{"compound": "Hf3ZrN4", "space_group": "Pm-3m", "system": "neutral Hf vacancy, 32-atom cell", "method": "DFT-PBEsol", "mean density of states in a window of roughly ±0.4 eV centred on EF [states/eV per atom]": 0.291}
{"compound": "cubic Nb", "space_group": "Im-3m", "system": "V(Nb)^× defect, 32-atom host supercell", "method": "DFT-PBE", "remark": "doubtful", "mean density of states in a window of roughly ±0.4 eV centred on EF [states/eV per atom]": 1.220}
{"compound": "cubic Fe3Cu", "space_group": "Pm-3m", "method": "DFT-PBEsol", "mean density of states in a window of roughly ±0.4 eV centred on EF [states/eV per atom]": 1.008, "electron spin polarization in an energy window around EF [%]": 5.06, "VRH shear modulus G [GPa]": 84.02, "Young's modulus (Voigt–Reuss–Hill average) [GPa]": 216.9, "maximum phonon frequency at Γ (simulation cell) [cm^-1]": 314.9, "max. atomic spin moment ms [μB]": 1.981}
{"compound": "TiTa3Al2C2", "space_group": "P3m1", "system": "Ge substituting for C (next to 6 Ta), 1 in 8", "method": "WC", "mean density of states in a window of roughly ±0.4 eV centred on EF [states/eV per atom]": 0.380}
{"compound": "rhombohedral Rb4Au7Sn2", "space_group": "R-3m", "method": "LAK", "mean density of states in a window of roughly ±0.4 eV centred on EF [states/eV per atom]": 0.245}
{"compound": "tetragonal ZrSiO", "space_group": "P4/nmm", "system": "V(Si)^× defect, 24-atom host supercell", "method": "DFT-r2SCAN", "mean density of states in a window of roughly ±0.4 eV centred on EF [states/eV per atom]": 0.285}
{"compound": "orthorhombic Ti3MoAl8", "space_group": "Imm2", "system": "Ga(Al) defect (site 5 of 8), 12.5% Ga substitution", "method": "DFT-r2SCAN", "mean density of states in a window of roughly ±0.4 eV centred on EF [states/eV per atom]": 0.507}
{"compound": "orthorhombic La2Mg5Cd3", "space_group": "C222", "method": "WC", "mean density of states in a window of roughly ±0.4 eV centred on EF [states/eV per atom]": 0.729}
{"compound": "rhombohedral Si4CGe3", "space_group": "R3m", "system": "Co(Si) defect (next to 1 C), 1 out of 16", "method": "DFT-r2SCAN", "mean density of states in a window of roughly ±0.4 eV centred on EF [states/eV per atom]": 0.147}
{"compound": "tetragonal PtCoNi6", "space_group": "P4/mmm", "method": "revPBE", "mean density of states in a window of roughly ±0.4 eV centred on EF [states/eV per atom]": 1.417, "electron spin polarization in an energy window around EF [%]": -66.54, "max. atomic spin moment ms [μB]": 1.819}
{"compound": "tetragonal TaNb2C3", "space_group": "I4/mmm", "system": "C(Nb)^× defect, 30-atom host supercell", "method": "DFT-r2SCAN", "mean density of states in a window of roughly ±0.4 eV centred on EF [states/eV per atom]": 0.272}
{"compound": "monoclinic TiNbSiGe", "space_group": "Cm", "system": "H(i)^× defect, 32-atom host supercell", "method": "r2SCAN+SOC", "mean density of states in a window of roughly ±0.4 eV centred on EF [states/eV per atom]": 0.443}
{"compound": "L12 MnNi3", "space_group": "Pm-3m", "measured": "ordered moment 3.2 μB (for Mn, ordered alloy)", "method": "DFT-PBE", "mean density of states in a window of roughly ±0.4 eV centred on EF [states/eV per atom]": 1.036, "electron spin polarization in an energy window around EF [%]": -1.74, "max. atomic spin moment ms [μB]": 3.204}
{"compound": "trigonal FeI2", "space_group": "P-3m1", "system": "In(Fe) defect, 1 out of 8", "method": "rev-vdW-DF2", "mean density of states in a window of roughly ±0.4 eV centred on EF [states/eV per atom]": 0.911, "electron spin polarization in an energy window around EF [%]": -11.00, "net μ_spin per cell [μB]": 4.58, "max. atomic spin moment ms [μB]": 3.340}
{"compound": "monoclinic Ag2As2S3Te2Se", "space_group": "Cm", "method": "DFT-PBE", "mean density of states in a window of roughly ±0.4 eV centred on EF [states/eV per atom]": 0.315}
{"compound": "TaWSe4", "space_group": "P-6m2", "system": "neutral Ta vacancy, 24-atom cell", "method": "PBE+D3(BJ)", "mean density of states in a window of roughly ±0.4 eV centred on EF [states/eV per atom]": 0.284}
{"compound": "trigonal GaB2As3", "space_group": "P3m1", "system": "Si(Ga) defect (site 2 of 2), 25% Si substitution", "method": "WC", "mean density of states in a window of roughly ±0.4 eV centred on EF [states/eV per atom]": 0.196}
{"compound": "NbWSSe3", "space_group": "Pmm2", "system": "Ta substituting for Nb (next to 4 S and 2 Se), 1 in 4", "method": "r2SCAN+rVV10+SOC", "remark": "doubtful: the cells may differ in a second way, such as a distortion that only some of them made, so their differences needn't come from the stated change", "mean density of states in a window of roughly ±0.4 eV centred on EF [states/eV per atom]": 0.355}
{"compound": "monoclinic BaCaCd4Sb4", "space_group": "P2/m", "system": "Ga(Cd) defect (7-fold site), 12.5% Ga substitution", "method": "RPBE", "mean density of states in a window of roughly ±0.4 eV centred on EF [states/eV per atom]": 0.138}
{"compound": "HfScN2", "space_group": "P4/mmm", "method": "DFT-PBEsol", "mean density of states in a window of roughly ±0.4 eV centred on EF [states/eV per atom]": 0.202, "maximum phonon frequency at Γ (simulation cell) [cm^-1]": 514.7, "mixing energy relative to HfN and ScN in the Fm-3m structure [meV/atom]": -87.94}
{"compound": "orthorhombic Hf2NbTi2C5", "space_group": "Imm2", "method": "DFT-r2SCAN", "mean density of states in a window of roughly ±0.4 eV centred on EF [states/eV per atom]": 0.195}
{"compound": "rhombohedral Nb2VMoO6", "space_group": "R3", "method": "DFT-PBEsol", "mean density of states in a window of roughly ±0.4 eV centred on EF [states/eV per atom]": 0.458, "electron spin polarization in an energy window around EF [%]": -16.71, "max. atomic spin moment ms [μB]": 1.539}
{"compound": "fcc In", "method": "optB86b-vdW", "mean density of states in a window of roughly ±0.4 eV centred on EF [states/eV per atom]": 0.446}
{"compound": "rhombohedral AgAu", "space_group": "R-3m", "system": "Cu(Ag) defect, 1 out of 16", "method": "optB88-vdW", "mean density of states in a window of roughly ±0.4 eV centred on EF [states/eV per atom]": 0.264}
{"compound": "MoCrB4", "space_group": "R-3m", "system": "P substituting for B (site 4 of 4), 4.17% P", "method": "DFT-PBE", "mean density of states in a window of roughly ±0.4 eV centred on EF [states/eV per atom]": 0.376}
{"compound": "trigonal VPtS4", "space_group": "P-3m1", "system": "Fe(Pt) defect, 1 out of 4", "method": "rev-vdW-DF2", "mean density of states in a window of roughly ±0.4 eV centred on EF [states/eV per atom]": 0.590, "electron spin polarization in an energy window around EF [%]": 24.31, "net μ_spin per cell [μB]": 5.569, "max. atomic spin moment ms [μB]": 1.343}
{"compound": "hexagonal TaMo3N4", "space_group": "P-6m2", "system": "Ti(Ta) defect, 1 out of 4", "method": "DFT-PBEsol", "mean density of states in a window of roughly ±0.4 eV centred on EF [states/eV per atom]": 0.343}
{"compound": "BeGePAs", "space_group": "R3m", "system": "S substituting for As, 14.3% S", "method": "DFT-PBEsol", "mean density of states in a window of roughly ±0.4 eV centred on EF [states/eV per atom]": 0.125}
{"compound": "trigonal Ru2PtAg", "space_group": "P3m1", "method": "rSCAN", "mean density of states in a window of roughly ±0.4 eV centred on EF [states/eV per atom]": 0.678}
{"compound": "Hf6Al2CN", "space_group": "C2/m", "system": "neutral Al vacancy, 30-atom cell", "method": "DFT-r2SCAN", "mean density of states in a window of roughly ±0.4 eV centred on EF [states/eV per atom]": 0.548}
{"compound": "orthorhombic Hf2Ta3C5", "space_group": "Immm", "system": "V(Hf)^× defect, 30-atom host supercell", "method": "r2SCAN+SOC", "mean density of states in a window of roughly ±0.4 eV centred on EF [states/eV per atom]": 0.234}
{"compound": "cubic Ta4GeC3", "space_group": "P-43m", "system": "V(Ge)^× defect, 64-atom host supercell", "method": "optB88-vdW", "mean density of states in a window of roughly ±0.4 eV centred on EF [states/eV per atom]": 0.458}